Relaxed structures from a DFT study of these cases:
- the reaction Al* + F* + iPrOH(g) → Al(OiPr)* + HF(g) at a top Al atom (originally bonded to 6 F) on α-AlF3(01-12) at its sixfold site
- the reaction Al(OiPr)* + 2 F* → Al vacancy + AlF2(OiPr)(g) at a top Al atom (originally bonded to 6 F) on α-AlF3(01-12) at its sixfold site
- the reaction Al* + 3 F* → Al vacancy + AlF3(g) at a top Al atom (originally bonded to 6 F) on α-AlF3(01-12) at its sixfold site
- the reaction Al* + 3 F* + iPrOH(g) → Al vacancy + AlF2(OiPr)(g) + HF(g) at a top Al atom (originally bonded to 6 F) on α-AlF3(01-12) at its sixfold site
- the vacancy left by removing a top Al atom (originally bonded to 6 F) and 3 F on α-AlF3(01-12) at its sixfold site
- the etch reaction AlF3(s) + iPrOH(g) → AlF2(OiPr)(g) + HF(g) of bulk AlF3 (R-3c)
- a top Al atom (originally bonded to 6 F) carrying 1 OiPr (the surface has 1 F fewer) on α-AlF3(01-12) at its sixfold site

They can include metastable forms and reference structures, such as a clean host or a free molecule. Learned potentials proposed many of the starting structures, and made any amorphous part.

A slab (Al48C3F143H7O), relaxed in r2SCAN+rVV10 with the first 56 atoms held:
202
Lattice="13.872 0 0 0.5614 13.8607 0 0 0 30" pbc="T T F"
F 6.68 0.451 6
F 13.616 0.451 6.001
F 3.353 3.916 6
F 10.285 3.914 6.001
F 6.958 7.379 6.001
F 13.898 7.383 6
F 3.633 10.847 6
F 10.57 10.849 6
F 1.965 0.369 7.363
F 8.901 0.369 7.363
F 3.991 1.794 7.396
F 10.927 1.794 7.397
F 5.574 3.834 7.363
F 12.509 3.834 7.362
F 0.663 5.26 7.395
F 7.6 5.259 7.396
F 2.246 7.3 7.363
F 9.181 7.299 7.362
F 4.272 8.725 7.396
F 11.207 8.725 7.395
F 5.854 10.765 7.363
F 12.791 10.765 7.363
F 0.944 12.19 7.396
F 7.88 12.19 7.396
Al 0.153 0.141 7.579
Al 7.089 0.141 7.579
Al 3.762 3.606 7.579
Al 10.697 3.606 7.58
Al 0.434 7.072 7.579
Al 7.37 7.071 7.579
Al 4.042 10.536 7.579
Al 10.978 10.537 7.579
Al 3.605 0.18 7.966
Al 10.541 0.18 7.967
Al 0.277 3.646 7.966
Al 7.214 3.645 7.967
Al 3.886 7.111 7.966
Al 10.822 7.111 7.965
Al 0.559 10.576 7.966
Al 7.494 10.576 7.966
F 6.93 1.913 8.076
F 13.866 1.913 8.076
F 2.002 3.298 8.083
F 8.938 3.297 8.086
F 3.603 5.378 8.076
F 10.539 5.378 8.075
F 5.611 6.763 8.085
F 12.546 6.763 8.082
F 7.211 8.843 8.075
F 14.147 8.843 8.077
F 2.283 10.227 8.084
F 9.219 10.228 8.083
F 3.883 12.308 8.076
F 10.819 12.308 8.077
F 5.891 13.693 8.084
F 12.827 13.693 8.084
F 4.14 3.338 9.424
F 11.078 3.338 9.423
F 0.812 6.801 9.422
F 7.749 6.8 9.42
F 4.424 10.267 9.416
F 11.344 10.279 9.445
F 1.092 13.735 9.424
F 8.03 13.734 9.424
F 3.296 0.606 9.616
F 10.237 0.59 9.623
F 6.901 4.066 9.616
F 13.84 4.07 9.616
F 3.573 7.533 9.615
F 10.513 7.538 9.616
F 7.188 11.007 9.612
F 14.113 11.004 9.612
F 5.461 0.602 10.88
F 12.393 0.588 10.901
F 0.67 2.016 10.876
F 7.605 2.012 10.882
F 2.133 4.062 10.882
F 9.068 4.056 10.875
F 4.277 5.48 10.883
F 11.214 5.483 10.878
F 5.738 7.524 10.878
F 12.676 7.529 10.88
F 0.954 8.943 10.87
F 7.881 8.944 10.867
F 2.412 10.995 10.854
F 9.349 10.996 10.916
F 4.559 12.413 10.877
F 11.495 12.405 10.903
Al 0.277 0.276 11.14
Al 7.211 0.273 11.141
Al 3.885 3.741 11.14
Al 10.82 3.738 11.141
Al 0.554 7.207 11.137
Al 7.492 7.204 11.134
Al 4.158 10.672 11.13
Al 11.102 10.673 11.187
Al 7.356 3.741 11.35
Al 4.024 7.21 11.35
Al 0.701 10.673 11.339
Al 7.628 10.674 11.339
Al 3.749 0.28 11.351
Al 10.68 0.267 11.373
Al 0.419 3.745 11.352
Al 10.963 7.212 11.353
F 3.498 2.042 11.618
F 10.434 2.034 11.615
F 5.602 3.419 11.612
F 12.538 3.42 11.612
F 7.107 5.504 11.611
F 14.04 5.509 11.615
F 2.271 6.885 11.611
F 9.209 6.886 11.609
F 3.772 8.974 11.61
F 10.711 8.972 11.633
F 5.872 10.349 11.594
F 12.828 10.342 11.614
F 7.375 12.438 11.612
F 14.33 12.436 11.616
F 2.558 13.817 11.612
F 9.485 13.814 11.619
F 6.915 0.739 12.884
F 13.851 0.755 12.87
F 3.585 4.205 12.878
F 10.514 4.222 12.866
F 7.186 7.66 12.869
F 14.124 7.676 12.876
F 3.842 11.138 12.864
F 10.827 11.144 12.94
F 1.132 10.39 13.045
F 7.986 10.382 13.048
F 4.154 0.005 13.068
F 0.811 3.476 13.071
F 7.746 3.464 13.068
F 4.408 6.939 13.07
F 11.355 6.948 13.074
F 11.6 13.799 13.101
F 11.205 2.121 14.256
F 12.983 11.03 14.335
F 2.146 0.646 14.392
F 4.285 2.142 14.419
F 5.739 4.101 14.428
F 12.675 4.07 14.448
F 0.935 5.611 14.409
F 7.886 5.593 14.405
F 2.4 7.561 14.438
F 9.333 7.556 14.434
F 4.545 9.071 14.41
F 5.992 11.031 14.379
F 1.26 12.547 14.374
F 8.13 12.526 14.406
Al 0.408 0.425 14.51
Al 7.315 0.404 14.532
F 9.055 0.614 14.509
Al 10.931 3.842 14.506
Al 3.998 3.88 14.526
Al 7.592 7.327 14.516
Al 0.655 7.35 14.525
F 11.481 9.078 14.466
Al 4.256 10.808 14.51
Al 11.218 10.845 14.633
Al 3.894 0.395 14.909
Al 10.847 0.374 14.938
Al 0.57 3.863 14.92
Al 7.508 3.851 14.91
Al 4.169 7.324 14.914
Al 11.1 7.321 14.916
Al 0.843 10.807 14.86
Al 7.747 10.769 14.868
F 9.512 10.453 15.016
F 5.688 0.088 15.116
F 12.671 0.1 15.094
F 0.289 2.062 15.138
F 7.178 2.057 15.129
F 9.306 3.527 15.088
F 2.372 3.557 15.094
F 3.861 5.525 15.133
F 10.805 5.505 15.103
F 5.965 6.995 15.085
F 12.906 7.027 15.11
F 0.532 9.004 15.124
F 7.431 8.97 15.109
F 2.637 10.485 15.092
F 4.139 12.454 15.123
O 11.115 12.456 15.456
F 10.718 1.125 16.437
F 0.559 11.248 16.448
F 3.583 0.806 16.49
F 0.302 4.288 16.505
F 7.229 4.271 16.495
F 3.9 7.748 16.499
F 10.802 7.686 16.516
F 7.424 11.148 16.463
H 12.385 10.383 16.62
C 11.236 12.219 16.942
H 10.63 10.111 17.005
C 11.505 10.743 17.167
H 12.105 12.8 17.25
H 9.124 12.073 17.361
H 9.8 13.73 17.49
C 9.986 12.671 17.656
H 11.791 10.583 18.207
H 10.134 12.535 18.73

A slab (Al48C3F143H7O), relaxed in r2SCAN+rVV10 with the first 56 atoms held:
202
Lattice="13.872 0 0 0.5614 13.8607 0 0 0 30" pbc="T T F"
F 6.68 0.451 6
F 13.616 0.451 6.001
F 3.353 3.916 6
F 10.285 3.914 6.001
F 6.958 7.379 6.001
F 13.898 7.383 6
F 3.633 10.847 6
F 10.57 10.849 6
F 1.965 0.369 7.363
F 8.901 0.369 7.363
F 3.991 1.794 7.396
F 10.927 1.794 7.397
F 5.574 3.834 7.363
F 12.509 3.834 7.362
F 0.663 5.26 7.395
F 7.6 5.259 7.396
F 2.246 7.3 7.363
F 9.181 7.299 7.362
F 4.272 8.725 7.396
F 11.207 8.725 7.395
F 5.854 10.765 7.363
F 12.791 10.765 7.363
F 0.944 12.19 7.396
F 7.88 12.19 7.396
Al 0.153 0.141 7.579
Al 7.089 0.141 7.579
Al 3.762 3.606 7.579
Al 10.697 3.606 7.58
Al 0.434 7.072 7.579
Al 7.37 7.071 7.579
Al 4.042 10.536 7.579
Al 10.978 10.537 7.579
Al 3.605 0.18 7.966
Al 10.541 0.18 7.967
Al 0.277 3.646 7.966
Al 7.214 3.645 7.967
Al 3.886 7.111 7.966
Al 10.822 7.111 7.965
Al 0.559 10.576 7.966
Al 7.494 10.576 7.966
F 6.93 1.913 8.076
F 13.866 1.913 8.076
F 2.002 3.298 8.083
F 8.938 3.297 8.086
F 3.603 5.378 8.076
F 10.539 5.378 8.075
F 5.611 6.763 8.085
F 12.546 6.763 8.082
F 7.211 8.843 8.075
F 14.147 8.843 8.077
F 2.283 10.227 8.084
F 9.219 10.228 8.083
F 3.883 12.308 8.076
F 10.819 12.308 8.077
F 5.891 13.693 8.084
F 12.827 13.693 8.084
F 4.143 3.337 9.42
F 11.076 3.339 9.424
F 0.814 6.802 9.415
F 7.749 6.805 9.423
F 4.422 10.267 9.422
F 11.356 10.273 9.425
F 1.084 13.748 9.446
F 8.031 13.734 9.423
F 3.287 0.602 9.615
F 10.245 0.599 9.624
F 6.899 4.07 9.615
F 13.833 4.055 9.615
F 3.573 7.537 9.614
F 10.505 7.539 9.613
F 7.186 10.998 9.617
F 14.116 10.995 9.614
F 5.454 0.59 10.871
F 12.399 0.604 10.901
F 0.661 2.009 10.944
F 7.603 2.015 10.879
F 2.131 4.062 10.858
F 9.063 4.06 10.873
F 4.276 5.48 10.877
F 11.21 5.485 10.872
F 5.739 7.528 10.874
F 12.671 7.534 10.869
F 0.952 8.942 10.871
F 7.888 8.947 10.885
F 2.411 10.984 10.884
F 9.351 10.996 10.884
F 4.555 12.409 10.876
F 11.502 12.413 10.9
Al 7.211 0.276 11.139
Al 3.879 3.739 11.135
Al 10.816 3.744 11.139
Al 0.552 7.208 11.128
Al 7.49 7.207 11.14
Al 4.165 10.671 11.137
Al 11.101 10.674 11.144
Al 0.268 0.267 11.188
Al 0.416 3.751 11.346
Al 4.026 7.208 11.346
Al 10.959 7.213 11.346
Al 0.695 10.667 11.346
Al 3.74 0.277 11.35
Al 10.692 0.282 11.375
Al 7.351 3.744 11.35
Al 7.638 10.676 11.354
F 3.495 2.042 11.612
F 10.433 2.046 11.627
F 5.597 3.421 11.61
F 12.532 3.433 11.616
F 7.103 5.508 11.614
F 14.032 5.516 11.593
F 2.271 6.885 11.606
F 9.206 6.886 11.612
F 3.779 8.972 11.615
F 10.706 8.975 11.614
F 12.814 10.339 11.612
F 5.884 10.351 11.611
F 7.389 12.438 11.616
F 14.315 12.419 11.615
F 2.552 13.809 11.623
F 9.496 13.816 11.612
F 13.815 0.65 12.95
F 6.876 0.741 12.864
F 3.574 4.206 12.872
F 10.494 4.229 12.866
F 7.182 7.673 12.877
F 14.114 7.665 12.863
F 3.866 11.138 12.871
F 10.804 11.141 12.884
F 0.839 3.542 13.05
F 4.12 0 13.071
F 11.143 0.015 13.097
F 7.735 3.472 13.07
F 4.426 6.934 13.061
F 11.345 6.94 13.066
F 1.062 10.377 13.068
F 8.032 10.407 13.074
F 9.063 0.631 14.254
F 4.23 2.136 14.411
F 11.228 2.182 14.418
F 5.723 4.068 14.438
F 12.662 4.174 14.364
F 0.965 5.624 14.44
F 7.861 5.607 14.406
F 2.407 7.579 14.378
F 9.332 7.561 14.433
F 4.578 9.067 14.405
F 11.477 9.081 14.39
F 6.022 11.033 14.414
F 1.187 12.489 14.428
F 8.163 12.538 14.436
Al 7.335 0.42 14.503
F 2.095 0.589 14.457
Al 3.976 3.876 14.523
Al 10.926 3.909 14.508
Al 0.663 7.347 14.507
Al 7.588 7.344 14.526
Al 4.283 10.803 14.514
Al 11.19 10.822 14.538
F 12.935 11.027 14.518
Al 0.324 0.384 14.649
Al 3.872 0.386 14.909
Al 10.827 0.424 14.927
Al 0.546 3.888 14.88
Al 7.5 3.856 14.916
Al 4.163 7.327 14.897
Al 11.105 7.341 14.907
Al 0.853 10.762 14.902
Al 7.776 10.793 14.92
F 0.23 2.133 14.986
F 5.69 0.109 15.073
F 7.225 2.053 15.14
F 2.352 3.578 15.116
F 9.3 3.581 15.085
F 3.863 5.53 15.113
F 10.79 5.545 15.143
F 5.962 7.021 15.105
F 12.904 7.02 15.078
F 0.528 8.974 15.118
F 7.461 8.991 15.13
F 2.657 10.456 15.058
F 9.57 10.471 15.112
F 4.15 12.439 15.144
F 11.016 12.47 15.13
O 12.6 0.131 15.472
F 10.195 0.945 16.396
F 3.612 0.796 16.505
F 0.216 4.238 16.478
F 7.211 4.284 16.496
F 3.841 7.74 16.475
F 10.839 7.779 16.49
F 0.671 11.055 16.536
F 7.486 11.201 16.506
H 1.093 0.955 16.695
H 1.409 13.032 16.942
C 12.861 0.298 16.954
C 0.487 0.176 17.175
H 12.524 1.308 17.191
H 13.007 12.129 17.535
H 11.595 13.231 17.644
C 12.668 13.136 17.771
H 0.708 0.333 18.232
H 12.89 13.324 18.824

A slab (Al48C3F143H7O), relaxed in r2SCAN+rVV10 with the first 56 atoms held:
202
Lattice="13.872 0 0 0.5614 13.8607 0 0 0 30" pbc="T T F"
F 6.68 0.451 6
F 13.616 0.451 6.001
F 3.353 3.916 6
F 10.285 3.914 6.001
F 6.958 7.379 6.001
F 13.898 7.383 6
F 3.633 10.847 6
F 10.57 10.849 6
F 1.965 0.369 7.363
F 8.901 0.369 7.363
F 3.991 1.794 7.396
F 10.927 1.794 7.397
F 5.574 3.834 7.363
F 12.509 3.834 7.362
F 0.663 5.26 7.395
F 7.6 5.259 7.396
F 2.246 7.3 7.363
F 9.181 7.299 7.362
F 4.272 8.725 7.396
F 11.207 8.725 7.395
F 5.854 10.765 7.363
F 12.791 10.765 7.363
F 0.944 12.19 7.396
F 7.88 12.19 7.396
Al 0.153 0.141 7.579
Al 7.089 0.141 7.579
Al 3.762 3.606 7.579
Al 10.697 3.606 7.58
Al 0.434 7.072 7.579
Al 7.37 7.071 7.579
Al 4.042 10.536 7.579
Al 10.978 10.537 7.579
Al 3.605 0.18 7.966
Al 10.541 0.18 7.967
Al 0.277 3.646 7.966
Al 7.214 3.645 7.967
Al 3.886 7.111 7.966
Al 10.822 7.111 7.965
Al 0.559 10.576 7.966
Al 7.494 10.576 7.966
F 6.93 1.913 8.076
F 13.866 1.913 8.076
F 2.002 3.298 8.083
F 8.938 3.297 8.086
F 3.603 5.378 8.076
F 10.539 5.378 8.075
F 5.611 6.763 8.085
F 12.546 6.763 8.082
F 7.211 8.843 8.075
F 14.147 8.843 8.077
F 2.283 10.227 8.084
F 9.219 10.228 8.083
F 3.883 12.308 8.076
F 10.819 12.308 8.077
F 5.891 13.693 8.084
F 12.827 13.693 8.084
F 4.139 3.341 9.425
F 11.078 3.34 9.424
F 0.812 6.805 9.424
F 7.748 6.803 9.422
F 4.42 10.27 9.424
F 11.358 10.266 9.422
F 1.096 13.735 9.423
F 8.023 13.741 9.433
F 3.298 0.603 9.617
F 10.235 0.603 9.616
F 6.9 4.064 9.616
F 13.84 4.069 9.616
F 3.573 7.534 9.616
F 10.509 7.534 9.615
F 7.18 10.995 9.614
F 14.119 10.999 9.616
F 5.459 0.597 10.892
F 12.399 0.598 10.876
F 0.672 2.017 10.884
F 7.604 2.013 10.905
F 2.131 4.065 10.883
F 9.067 4.062 10.875
F 4.275 5.482 10.884
F 11.213 5.481 10.882
F 5.737 7.529 10.88
F 12.674 7.528 10.878
F 0.949 8.946 10.885
F 7.884 8.941 10.876
F 2.411 10.993 10.881
F 9.347 10.986 10.876
F 4.559 12.411 10.887
F 11.498 12.407 10.875
Al 0.276 0.277 11.141
Al 3.883 3.742 11.142
Al 10.818 3.739 11.141
Al 0.553 7.207 11.141
Al 7.489 7.205 11.138
Al 4.163 10.672 11.141
Al 11.099 10.672 11.137
Al 7.211 0.271 11.164
Al 7.353 3.745 11.349
Al 10.961 7.209 11.35
Al 7.633 10.669 11.347
Al 3.747 0.28 11.356
Al 10.685 0.275 11.355
Al 0.417 3.745 11.354
Al 4.023 7.211 11.352
Al 0.697 10.676 11.352
F 3.494 2.044 11.617
F 10.433 2.04 11.615
F 5.599 3.424 11.614
F 12.537 3.421 11.612
F 7.1 5.511 11.607
F 14.038 5.509 11.616
F 2.27 6.887 11.613
F 9.207 6.885 11.611
F 3.772 8.973 11.615
F 10.713 8.972 11.615
F 5.878 10.345 11.611
F 12.816 10.35 11.613
F 7.383 12.425 11.613
F 14.322 12.439 11.616
F 2.555 13.816 11.612
F 9.495 13.805 11.605
F 6.903 0.703 12.901
F 13.848 0.744 12.878
F 3.578 4.207 12.881
F 10.518 4.209 12.876
F 7.182 7.665 12.878
F 14.118 7.67 12.879
F 3.856 11.138 12.878
F 10.791 11.139 12.874
F 4.129 0.011 13.078
F 0.805 3.478 13.074
F 7.748 3.508 13.065
F 4.41 6.938 13.072
F 11.354 6.939 13.069
F 1.086 10.403 13.073
F 8.02 10.371 13.064
F 11.658 13.852 13.063
F 9.068 0.629 14.31
F 2.122 0.628 14.438
F 4.274 2.148 14.426
F 11.222 2.141 14.376
F 5.728 4.123 14.431
F 12.667 4.101 14.433
F 0.934 5.61 14.423
F 2.395 7.564 14.426
F 9.335 7.568 14.403
F 4.539 9.073 14.406
F 11.488 9.075 14.416
F 6.008 11.015 14.429
F 12.944 11.033 14.421
F 1.219 12.538 14.413
F 8.154 12.506 14.359
Al 0.375 0.416 14.528
Al 3.987 3.885 14.53
Al 10.925 3.871 14.526
F 7.878 5.614 14.454
Al 0.652 7.347 14.529
Al 7.593 7.349 14.527
Al 4.262 10.81 14.527
Al 11.202 10.814 14.52
Al 7.342 0.392 14.573
Al 3.896 0.396 14.92
Al 10.807 0.419 14.913
Al 0.558 3.861 14.92
Al 7.496 3.859 14.905
Al 4.16 7.33 14.912
Al 11.096 7.325 14.907
Al 0.835 10.796 14.914
Al 7.777 10.785 14.896
F 5.691 0.079 15.11
F 12.619 0.093 15.097
F 0.253 2.062 15.133
F 7.167 2.078 15.053
F 2.359 3.56 15.1
F 9.297 3.551 15.087
F 3.852 5.532 15.136
F 10.792 5.524 15.124
F 5.962 7.028 15.095
F 12.897 7.025 15.103
F 0.527 8.995 15.133
F 7.47 8.989 15.142
F 2.635 10.489 15.101
F 9.578 10.479 15.092
F 4.144 12.453 15.136
F 11.068 12.457 15.141
F 3.606 0.812 16.504
O 10.476 0.937 16.51
F 7.224 4.213 16.509
F 0.275 4.273 16.506
F 10.792 7.74 16.489
F 3.88 7.757 16.494
F 0.544 11.215 16.497
F 7.514 11.218 16.483
H 8.655 13.43 16.459
H 7.869 1.268 17.115
C 8.275 0.272 17.295
C 9.775 0.362 17.588
H 10.711 13.205 17.777
H 8.281 13.683 18.119
H 9.629 2.218 18.662
C 10.011 1.208 18.827
H 11.079 1.273 19.033
H 9.509 0.785 19.699
